First-principles data

When H_{i} in α-aluminium oxide (charge 0, spin 1/2, about S6 symmetry, nucleus: Al with 6 O at 1.85 to 1.97 Å, 5.51 Å from the atom with the most spin, mean of 6 alike) is calculated with HSE06 (remark: this charge is never the stable one), the quadrupole coupling eQVzz/h of ²⁷Al is 2.00 MHz, the field-gradient asymmetry η is 0.08 and the net spin on the atom (in its Voronoi cell) is 0.000 electrons.

We ran PBEsol on HSE06 geometries on O_{N} in wurtzite aluminum nitride in P6_3mc, No. 186 (charge 0, spin 1/2, about Cs symmetry, nucleus: Al with 4 N at 1.89 to 1.92 Å, 2.95 Å from the atom with the most spin) (remark: this charge is never the stable one) and found that its quadrupole coupling eQVzz/h of ²⁷Al is -2.37 MHz and its net spin on the atom (in its Voronoi cell) is 0.044 electrons.